r²SCAN gives SrRh2SiAs [I4mm] a zz component of the Sr electric-field-gradient tensor in its principal axis system of -3.10 ×10²¹ V/m², an EFG asymmetry (Sr) of 0.00, a size of the Sr NMR quadrupolar coupling CQ of 22.9 MHz, a highest NQR transition frequency for Sr of 3.81 MHz, a zz component of the Rh electric-field-gradient tensor in its principal axis system of -1.71 ×10²¹ V/m² and an EFG asymmetry (Rh) of 0.88.

r²SCAN+U predicts that HgPuO4 [P21/c] has an electron occupation of the 2p subshell per oxygen atom of 4.5 and a VBM-referenced center of mass of the occupied O 2p partial DOS of -2.54 eV.

r²SCAN gives LiYbW2O8 [P2/c] a c-axis hole mass mh,c of 7.7 m_0, an effective hole mass parallel to b of 22 m_0 and an effective mass of holes normal to the (100) plane of 28 m_0.

r²SCAN gives BiSc6Se3S2 [C2/m] a density of electronic states at εF of 0.47 per eV per atom.

r²SCAN+rVV10 predicts that BaAgN [C2/m] has a ħω_p of 2.88 eV, an rms band velocity at the Fermi level of 3.99 ×10⁵ m/s, a ρλ of 25.8 ×10⁻¹⁶ Ω m², a lowest free-carrier plasma energy of 1.91 eV, a largest principal plasma frequency of 3.51 eV and a resistivity–mean free path product along the best axis of 17.7 ×10⁻¹⁶ Ω m².

r²SCAN gives La2Cu4Ge3As [P4mm] a volume-normalized absorption cross section of a small nanosphere in water (400–700 nm) of 14 μm²/μm³ and a volume-normalized absorption cross section of a small nanosphere in water (700–1350 nm) of 6.2 μm²/μm³.

r²SCAN gives Sc3Ru3Ge2P [P-62m] a modulus of elasticity in shear of 101 GPa, an elastic modulus (E) of 251 GPa, a negative ratio of transverse to axial strain of 0.25, a ρ_calc of 7.23 g/cm3, a bulk modulus of elasticity of 164 GPa and a universal anisotropy factor AU of 0.11.

r²SCAN gives Bi2(SO4)3 (dibismuth trisulfate) [P21/c] an effective hole mass parallel to b of 3.2 m_0, an effective mass of holes at 15° to the bc-plane normal of 4.5 m_0 and a mh* (15° from c) of 14 m_0.

r²SCAN predicts that CaCrTeO6 [P-31c] has a size of the O NMR quadrupolar coupling CQ of 6.06 MHz and a highest NQR transition frequency for O of 1.66 MHz.

r²SCAN shifted to the HSE06 gap gives CdZnSeS [P3m1] a static refractive index n(0) of 2.40, an electronic contribution to the dielectric constant of 5.75, a real refractive index (589 nm) of 2.56, a long-wavelength birefringence of 0.065, an optical birefringence at 589 nm of 0.151 and a direct-transition absorption onset at α = 1 × 10⁴ cm⁻¹ of 1.73 eV.

r²SCAN predicts that CeAu2Ge2 [C2/m] has an electron occupation of the 5d subshell per cerium atom of 2.1, an occupied Ce 5d band center relative to the Fermi level of -2.79 eV, an electron occupation of the 4f subshell per cerium atom of 1.2, an occupied Ce 4f band center relative to the Fermi level of -0.50 eV, an electron occupation of the 5d subshell per gold atom of 9.6 and an occupied Au 5d band center relative to the Fermi level of -5.23 eV.

r²SCAN+U+rVV10 gives K2LiMnCl5 [Cmc21] a c-axis hole mass mh,c of 4.4 m_0, an effective hole mass parallel to b of 20 m_0 and a mh* (∥ a) of 20 m_0.

r²SCAN+U gives CaGe2VO7 [C2] a V local moment of 0.81 μB.

r²SCAN predicts that MoMnSi [P-62m] has an electron occupation of the 4d subshell per molybdenum atom of 5.5, an occupied Mo 4d band center relative to the Fermi level of -2.86 eV, an electron occupation of the 3d subshell per manganese atom of 5.8, an occupied Mn 3d band center relative to the Fermi level of -2.78 eV, an electron occupation of the 3p subshell per silicon atom of 3.0 and an occupied Si 3p band center relative to the Fermi level of -4.32 eV.

r²SCAN gives ScHfZrAl [Pmmm] an average atomic basin volume of scandium from Bader analysis of 12.7 Å^3, an average atomic basin volume of hafnium from Bader analysis of 23.3 Å^3, an average atomic basin volume of zirconium from Bader analysis of 21.1 Å^3 and an average atomic basin volume of aluminum from Bader analysis of 25.6 Å^3.

r²SCAN+U gives Fr2NaMoF6 [Fm-3m] a Mo-site μ_spin magnitude (incl. SOC) of 1.77 μB and a net μ_spin (SOC) of 3.00 μB per formula unit.